{"formula": "quartz-type GeO2", "case": "N_O–H_i center, charge +1, spin 1/2, about C1 symmetry, nucleus: O with 2 Ge at 1.73 to 1.75 Å, 2.73 Å from the atom with the most spin", "xc": "hybrid DFT (HSE06)", "p-orbital spin population in the atom's PAW sphere [electrons]": 0.024}
{"formula": "α-Al2O3", "case": "F_O–N_O center, charge +1, spin 1/2, about C1 symmetry, nucleus: O with 4 Al at 1.87 to 1.97 Å, 2.65 Å from the atom with the most spin", "xc": "hybrid DFT (HSE06)", "p-orbital spin population in the atom's PAW sphere [electrons]": 0.016}
{"formula": "cubic Y2O3", "case": "Hf_Y–N_O center, charge -1, spin 1/2, on the Y site with 6 O at a mean 2.28 Å, about C1 symmetry, nucleus: O with 4 Y at 2.21 to 2.28 Å, 4.15 Å from the atom with the most spin", "xc": "hybrid DFT (HSE06)", "p-orbital spin population in the atom's PAW sphere [electrons]": 0.013}
{"formula": "wurtzite AlN", "sg": "P63mc", "case": "Ge on Al's site next to Ge on Al's site, charge -1, spin 1/2, about Cs symmetry, nucleus: N with 3 Al at 1.81 to 1.93 Å and 1 Ge at 1.88 Å, 1.88 Å from the atom with the most spin", "xc": "hybrid DFT (HSE06)", "remark": "this charge is never the stable one", "p-orbital spin population in the atom's PAW sphere [electrons]": 0.069}
{"formula": "alpha-quartz SiO2", "case": "S_O–Zr_Si center, charge +3, spin 1/2, about C1 symmetry, nucleus: O with 2 Si at 1.59 to 1.64 Å, 3.01 Å from the atom with the most spin", "xc": "hybrid DFT (HSE06)", "p-orbital spin population in the atom's PAW sphere [electrons]": 0.007}
{"formula": "monoclinic HfO2", "sg": "P21/c", "case": "Ba on Hf's site next to a vacancy of O, charge +1, spin 1/2, on the O site with 3 Hf at a mean 2.08 Å, about C1 symmetry, nucleus: O with 3 Hf at 2.05 to 2.18 Å and 1 O at 2.31 Å, 2.31 Å from the atom with the most spin", "xc": "hybrid DFT (HSE06)", "remark": "this charge is never the stable one", "p-orbital spin population in the atom's PAW sphere [electrons]": 0.201}